Simulation summary

SrBi2O4 (C2/m)
functional: MVS
theoretical largest E_g near the Fermi energy: 3.503 eV
theoretical HOMO-LUMO energy gap ΔE_HL: 3.503 eV